| Crystal | Space group | System | Method | Substitution energy [eV] |
|---|---|---|---|---|
| monoclinic Cd<sub>4</sub>Zn<sub>4</sub>S<sub>7</sub>Te | Pm | Li-for-Zn substitution (Li<sub>Zn</sub>) (site 1 of 4), 1 in every 8 substituted | DFT (PBEsol) | -0.26 |